First-principles data

With DFT-r2SCAN, we obtain for CrMnRu₂ [Amm2] an average net Bader charge per Cr atom of 0.61 e, an average net Bader charge per Mn atom of 0.41 e and an average net Bader charge per Ru atom of -0.51 e.

With DFT-r2SCAN, we obtain for Mg₂Sn₄Sr [C2/c] a first-neighbor distance r(Mg–Sn) of 2.97 angstrom, a nearest-neighbour spacing d(Sn–Sn) of 2.99 angstrom and a first-neighbor distance r(Sr–Sn) of 3.39 angstrom.

Calculations on Br₃GeK [P2₁/m] with r2SCAN+rVV10 shifted to the HSE06 gap yield a long-wavelength limit of the optical refractive index n∞ of 1.96, a clamped-ion dielectric permittivity ε(∞) of 3.85, a refractive index at a wavelength of 589 nm of 2.04, a double refraction at long wavelengths of 0.123, an optical birefringence at 589 nm of 0.156 and an Abbe coefficient of 17.

Calculations on CsHoIn2Br6 [R3] with r2SCAN+rVV10 yield an in-plane electron effective mass m*ab of 1.2 m0 and an effective mass of electrons along the crystallographic c axis of 0.93 m0.

Calculations on Rb₄S₆SiSn [Cm] with r2SCAN+rVV10 yield a me*[010] of 0.90 m0, an electron effective mass perpendicular to the ab plane of 1.0 m0 and a conduction-band effective mass along a of 2.9 m0.

With DFT-r2SCAN, we obtain for Ni₂Pt₅Si [Pbam] a DOS at EF with SOC of 0.49 per eV per atom and a cohesive energy with SOC of 5.23 eV per atom.

With DFT-r2SCAN, we obtain for RhY₄ [Pm] a magnetic polarization J of 0.073 T and a Fermi-level spin polarization of 3 %.

With r2SCAN+SOC, we obtain for CsLaO₃Pb [P2₁/m] a spin splitting of the valence band of 0.00 meV, a spin-splitting coefficient αVB of 0.00 eV Å, a SOC-induced conduction-band spin splitting of 0.00 meV and a conduction-band spin-splitting constant α of 0.00 eV Å.

With DFT-r2SCAN, we obtain for SrPd2F11 [I4/mcm] an average net Bader charge per Sr atom of 1.79 e, an average net Bader charge per Pd atom of 2.03 e and an average net Bader charge per F atom of -0.53 e.

Calculations on F₇NbRb₂ [C2/c] with DFT-r2SCAN yield a mean atomic volume of 17.1 Å3/atom.

With DFT-r2SCAN, we obtain for Ga₃GeY₃ [Imm2] a first-neighbor distance r(Ga–Ge) of 2.43 angstrom, a nearest-neighbour spacing d(Ga–Ga) of 2.47 angstrom, a first-neighbor distance r(Y–Ga) of 3.00 angstrom and a first-neighbor distance r(Y–Ge) of 3.03 angstrom.

Calculations on C16H15FN2Pd [C2/c] with r2SCAN+SOC yield a spin splitting of the valence band of 0.00 meV, a spin-splitting coefficient αVB of 0.00 eV Å, a SOC-induced conduction-band spin splitting of 0.00 meV and a conduction-band spin-splitting constant α of 0.00 eV Å.